Computed values

La$_{4}$Sr (space group I4/mmm, tetragonal) was studied in DFT-PBEsol, where its bulk modulus equals 22 GPa.